According to DFT-r2SCAN, LaOs3BeB (lanthanum osmium beryllium boride) in P63/mmc has a net magnetization of 0.00 μB/atom.
At the r2SCAN+rVV10 level, Cu2MoSe4 in I-42m shows a net magnetization of 0.00 μB/atom.